Calculated properties

Task: estimate the DFT (r2SCAN) result for an O atom (bonded to 2 In and 1 Zn; 2.77 Å from the defect) at an O vacancy (charge +2; the missing O was bonded to 2 In and 1 Ga; nearest metals In at 2.5 Å, In at 2.6 Å, Ga at 2.6 Å, Ga at 3.2 Å and Zn at 3.2 Å) in a-InGaZnO4 cooled at a rate of 3 × 10¹² K/s (remark: such values missed their lab check; a learned potential made the glass).
Answer: ¹⁷O quadrupole coupling constant (C_Q) 5.04 MHz and asymmetry parameter of the nuclear quadrupole interaction 0.48